DFT results

Crystal & Space group & Case & Method & Remark & Result \\
\hline
Cs2ZnSnS4 & C2/c & temperature: 300 & Boltzmann equation in the hybrid HSE06 & - & average lattice thermal conductivity at 300 K from the Boltzmann transport equation (HSE06) 0.50 W/mK; κ_L along the lowest-κ direction at 300 K (HSE06, BTE) 0.32 W/mK; lattice thermal conductivity anisotropy ratio κ_max/κ_min at 300 K (BTE, HSE06) 1.86; average fractional linewidth Γ/ω at T = 300 K from the HSE06 phonon BTE 4.82 %; relative coherence contribution to the lattice thermal conductivity at 300 K (BTE, HSE06) 26.90 % \\
half-Heusler HfNiSi & - & temperature: 300 & Boltzmann equation in the hybrid HSE06 & - & average lattice thermal conductivity at 300 K from the Boltzmann transport equation (HSE06) 36.78 W/mK; κ_L along the lowest-κ direction at 300 K (HSE06, BTE) 36.78 W/mK; lattice thermal conductivity anisotropy ratio κ_max/κ_min at 300 K (BTE, HSE06) 1.00; average fractional linewidth Γ/ω at T = 300 K from the HSE06 phonon BTE 0.46 %; relative coherence contribution to the lattice thermal conductivity at 300 K (BTE, HSE06) 0.11 % \\
Cs2CuTaSe4 & Fddd & temperature: 300 & Boltzmann equation in the hybrid HSE06 & - & average lattice thermal conductivity at 300 K from the Boltzmann transport equation (HSE06) 0.38 W/mK; κ_L along the lowest-κ direction at 300 K (HSE06, BTE) 0.20 W/mK; lattice thermal conductivity anisotropy ratio κ_max/κ_min at 300 K (BTE, HSE06) 3.59; mode-averaged phonon linewidth normalized by frequency at 300 K with the HSE06 hybrid functional 6.2 %; HSE06 coherence fraction κ_C/(κ_P + κ_C) at 300 K 26 % \\
rhombohedral Lu6MoO12 & R-3 & temperature: 300 & Boltzmann equation in the hybrid HSE06 & - & average lattice thermal conductivity at 300 K from the Boltzmann transport equation (HSE06) 2.68 W/mK; κ_L along the lowest-κ direction at 300 K (HSE06, BTE) 2.46 W/mK; lattice thermal conductivity anisotropy ratio κ_max/κ_min at 300 K (BTE, HSE06) 1.27; average fractional linewidth Γ/ω at T = 300 K from the HSE06 phonon BTE 3.48 %; relative coherence contribution to the lattice thermal conductivity at 300 K (BTE, HSE06) 19.52 % \\
ordered NaTa0.5Nb0.5O2 & P-6m2 & temperature: 300 & Boltzmann equation in the hybrid HSE06 & - & average lattice thermal conductivity at 300 K from the Boltzmann transport equation (HSE06) 33.60 W/mK; mode-averaged phonon linewidth normalized by frequency at 300 K with the HSE06 hybrid functional 0.9 %; relative coherence contribution to the lattice thermal conductivity at 300 K (BTE, HSE06) 0.42 % \\
YZr2Co2NiSb3 & P3m1 & temperature: 300 & Boltzmann equation in the hybrid HSE06 & - & average lattice thermal conductivity at 300 K from the Boltzmann transport equation (HSE06) 12.62 W/mK; κ_L along the lowest-κ direction at 300 K (HSE06, BTE) 11.61 W/mK; lattice thermal conductivity anisotropy ratio κ_max/κ_min at 300 K (BTE, HSE06) 1.13; average fractional linewidth Γ/ω at T = 300 K from the HSE06 phonon BTE 0.48 %; relative coherence contribution to the lattice thermal conductivity at 300 K (BTE, HSE06) 1.71 % \\
ZrAuTl & F-43m & temperature: 300 & Boltzmann equation in the hybrid HSE06 & - & average lattice thermal conductivity at 300 K from the Boltzmann transport equation (HSE06) 9.48 W/mK; κ_L along the lowest-κ direction at 300 K (HSE06, BTE) 9.48 W/mK; lattice thermal conductivity anisotropy ratio κ_max/κ_min at 300 K (BTE, HSE06) 1.00; average fractional linewidth Γ/ω at T = 300 K from the HSE06 phonon BTE 0.80 %; relative coherence contribution to the lattice thermal conductivity at 300 K (BTE, HSE06) 1.00 % \\
MgCoCr4O8 & F-43m & temperature: 300 & Boltzmann equation in the hybrid HSE06 & without scattering by spins & average lattice thermal conductivity at 300 K from the Boltzmann transport equation (HSE06) 50.35 W/mK; κ_L along the lowest-κ direction at 300 K (HSE06, BTE) 50.35 W/mK; lattice thermal conductivity anisotropy ratio κ_max/κ_min at 300 K (BTE, HSE06) 1.00 \\